As3 Ti2 Zr3 in P6_3/mcm, hexagonal was studied in r2SCAN, where its net spin moment equals 0.00 μB/atom.

Fe1 Li1 Pt2 in P4/mmm, tetragonal was studied in r2SCAN, where its net spin moment equals 1.02 μB/atom.

La1 Os2 P2 in I4/mmm, tetragonal was studied in r2SCAN, where its net spin moment equals 0.00 μB/atom.

Within PBE, Cl2 Lu3 Na1 O4 in Cmcm, orthorhombic is found to have a net spin moment of 0.00 μB/atom.

potassium hexafluorotechnetate(IV) in P-3m1, trigonal was studied in r2SCAN, where its net spin moment equals 0.00 μB/atom.

Be3 Mg1 Ta2 in P6_3/mmc, hexagonal was studied in r2SCAN, where its net spin moment equals 0.11 μB/atom.

Co2 Mn1 O6 W1 in R3, rhombohedral was studied in r²SCAN+U (remark: the magnetic order is undecided), where its net spin moment equals 0.00 μB/atom.

Within r²SCAN+rVV10, TlMn2CrO6 in Cmcm (remark: the magnetic order is undecided) is found to have a net spin moment of 0.00 μB/atom.